Computed values

[MACE-MPA-0 (machine-learned potential)] Pd2CuBaO4 in Ama2, No. 40: shear modulus (Hill average) = 55.69 GPa, Young's modulus (Hill average) = 145.9 GPa, highest zone-centre vibration of the computed cell = 476.9 cm⁻¹, energy of mixing from BaCu3O4 and BaPd3O4 in the Pm-3n structure = -2.828 meV/atom, Poisson's ratio (Hill average) = 0.310, longitudinal speed of sound in a polycrystal = 5.222 km/s
[r2SCAN] PbCdK2O4 in P2/m, No. 10, neutral vacancy on the Pb sublattice (VPb), 32-atom simulation cell: net spin moment of the cell = 4 μB, largest spin moment on one atom = 0.672 μB
[HSE06] Ti2NbHfC4(0 1 0) slab in Cm, No. 8, film thickness 7.8 Å: density of states within about 0.2 eV of the Fermi level = 0.189 states/eV per atom
[HSE06] Ga6Co5Fe(0 0 1) slab in Immm, No. 71, film thickness 6.0 Å: computed band gap = 0.0 eV
[vdW-DF-C09] PtCoIr2(1 1 0) slab in P4mm, No. 99, film thickness 5.7 Å: computed band gap = 0.0 eV
[r²SCAN+D3(BJ)-ATM] BaNb5O8 in P4/m, neutral Nb vacancy (4-fold site), 28-atom cell: density of states within about 0.4 eV of the Fermi level = 0.244 states/eV per atom
[WC] In2Au in Fm-3m, No. 225, Sr-on-In substitution (SrIn), 1 out of 16 (remark: doubtful: it includes the strain energy of another functional's geometry): substitution energy = -0.7 eV
[PET-OMat-S+D3(BJ) (machine-learned potential)] Al9Ga6As2P10Sb3 in P1, No. 1, two widely spaced dopants: interaction energy of the pair (negative for attraction) = 0.032 eV
[HSE06] Re2W2SSe7 in P1, No. 1, neutral W antisite on the Se site (WSe) (site 3 of 7), 24-atom simulation cell (remark: doubtful: the cells may differ in a second way, such as a distortion that only some of them made, so their differences needn't come from the stated change): density of states within about 0.4 eV of the Fermi level = 0.260 states/eV per atom
[r2SCAN] ScNi6Si6 in P6/mmm, Pt substituting for Ni, 16.7% Pt: density of states within about 0.4 eV of the Fermi level = 0.431 states/eV per atom
[HSE06] AlBSb2 in I-42d, No. 122: computed band gap = 0.6 eV
[r2SCAN] Co3InAu2Ni10 in Pmmm, No. 47: density of states within about 0.4 eV of the Fermi level = 0.993 states/eV per atom, spin polarisation near the Fermi level = -68.87 %, largest spin moment on one atom = 2.166 μB, energy of mixing from Ni5AuIn2 and Ni5AuCo2 in the I4/mmm structure = 26.37 meV/atom